Calculated properties

Na₆SiO (space group P6̄m2, #187); DFT (PBEsol); mean atomic volume 22.0 Å^3/atom
Heusler Co₂MnGa (space group Fm3̄m, #225), +4.5% uniaxial deformation along [110]; SevenNet-l3i5 (machine-learned potential); mean atomic volume 11.8 Å^3/atom